ferroelectric orthorhombic HfO2, La–Ta complex (La(Hf)–Ta(Hf)), charge -3, spin 1/2, about C1 symmetry, nucleus: Hf with 7 O at 2.07 to 2.50 Å, 3.05 Å from the atom with the most spin
functional: r2SCAN on HSE06 geometries
remark: hardly checked against measurements for such a metal; the electron may be partly the host's own; the isotropic part lacks core polarization
isotropic ¹⁷⁷Hf hyperfine coupling a: 32.5 MHz
axial ¹⁷⁷Hf hyperfine coupling b (A∥ = a + 2b): 4.19 MHz